First-principles data

Mn4Pd in I4/mmm | DFT-PBEsol (remark: not the ground state) | volume 11.4 Å3/atom
AuPO4 in I-4, no. 82 | DFT-PBEsol | volume 12.5 Å3/atom